First-principles data

crystal	space group	theory	ΔEf [eV atom⁻¹]
Tl2HfAs2O6	R-3m	hybrid DFT (HSE06)	-1.73
Cs3Pb2I2Cl5	I4/mmm, #139	r²SCAN+rVV10	-1.74